Calculated properties

When tricarbonyl(1,3-cyclohexadiene)ruthenium adsorbed on a full inhibitor layer of (dimethylamino)trimethylsilane (bound by SiMe3(NMe2) + H* → SiC3H9* + C2H7N; 2.8 per nm²) on a-SiO2 slab with 4.1 surface OH per nm² (1.45 nm² cell, gas at 10 Pa) is calculated with transition-state theory on HSE06-D3(BJ)//r²SCAN+rVV10 (remark: not checked against measurements; one patch of a glass that a learned potential made; the slab has a lower form; with estimated vibrations), the common logarithm of the fraction of sites occupied by the intact molecule at equilibrium at 250 °C, disregarding reactions is -9.5. We ran transition-state theory on r²SCAN+rVV10 on HfCl4 adsorbed on a full inhibitor layer of 1,3-dimethylimidazol-2-ylidene (bound by IMe → C5H7N2* + ½ H2; 3.8 per nm²) on clean Ru(0001) surface (1.57 nm² cell, gas at 10 Pa) (remark: not checked against measurements; with estimated vibrations) and found that its common logarithm of the fraction of sites occupied by the intact molecule at equilibrium at 250 °C, disregarding reactions is -8.5. We ran transition-state theory on rev-vdW-DF2//r²SCAN+rVV10 on (cyclopentadienyl)tris(dimethylamido)hafnium adsorbed on a full inhibitor layer of iodoethane (bound by EtI → C2H4* + I* + ½ H2; 2.7 per nm²) on clean W(110) surface (1.48 nm² cell, gas at 10 Pa) (remark: not checked against measurements; with estimated vibrations) and found that its common logarithm of the fraction of sites occupied by the intact molecule at equilibrium at 250 °C, disregarding reactions is -9.9. When tricarbonyl(trimethylenemethane)ruthenium adsorbed on a full inhibitor layer of ethanethiol (bound by EtSH → C2H5S* + ½ H2; 6.1 per nm²), less one molecule per cell, on clean Cu(111) surface (1.48 nm² cell, gas at 10 Pa) is calculated with transition-state theory on r²SCAN+rVV10 (remark: not checked against measurements; with estimated vibrations), the common logarithm of the fraction of sites occupied by the intact molecule at equilibrium at 250 °C, disregarding reactions is -9.4. When MoCl5 adsorbed on a full inhibitor layer of CF3COOH (bound by CF3COOH → C2O2F3* + ½ H2; 5.6 per nm²) on clean TiN(100) (1.78 nm² cell, gas at 10 Pa) is calculated with transition-state theory on rev-vdW-DF2//r²SCAN+rVV10 (remark: not checked against measurements; with estimated vibrations), the common logarithm of the fraction of sites occupied by the intact molecule at equilibrium at 400 °C, disregarding reactions is -11.7. When MoO2Cl2 adsorbed on a full inhibitor layer of butylamine (bound by BuNH2 → C4H11N*; 1.7 per nm²), less one molecule per cell, on amorphous Si3N4 surface with 4.3 NH2 nm⁻² and 4.3 NH nm⁻² (1.16 nm² cell, gas at 10 Pa) is calculated with transition-state theory on optB88-vdW//r²SCAN+rVV10 (remark: not checked against measurements; one patch of a glass that a learned potential made; the slab has a lower form; with estimated vibrations), the common logarithm of the fraction of sites occupied by the intact molecule at equilibrium at 400 °C, disregarding reactions is -1.7. When MoOF4 adsorbed on a full inhibitor layer of aniline (bound by aniline + OH* → C6H6N* + H2O; 4.5 per nm²) on amorphous Al2O3 with 7.2 OH per nm² (1.11 nm² cell, gas at 10 Pa) is calculated with transition-state theory on r²SCAN+rVV10 (remark: not checked against measurements; one patch of a glass that a learned potential made; the slab has a lower form; with estimated vibrations), the common logarithm of the fraction of sites occupied by the intact molecule at equilibrium at 400 °C, disregarding reactions is -9.3. When tetrakis(dimethylamido)hafnium adsorbed on a full inhibitor layer of 3-hexyne (bound by hexyne + H* → C6H11*; 2.5 per nm²), less one molecule per cell, on a-HfO2 slab with 6.7 surface OH per nm² (1.19 nm² cell, gas at 10 Pa) is calculated with transition-state theory on optB88-vdW//r²SCAN+rVV10 (remark: not checked against measurements; one patch of a glass that a learned potential made; with estimated vibrations), the common logarithm of the fraction of sites occupied by the intact molecule at equilibrium at 250 °C, disregarding reactions is -3.5. When tricarbonyl(2,3-dimethylbutadiene)ruthenium adsorbed on hydroxylated monoclinic ZrO2(-111), with 4.5 bridging OH per nm² (1.33 nm² cell, gas at 10 Pa) is calculated with transition-state theory on optB88-vdW//r²SCAN+rVV10 (remark: not checked against measurements), the common logarithm of the fraction of sites occupied by the intact molecule at equilibrium at 250 °C, disregarding reactions is -5.3.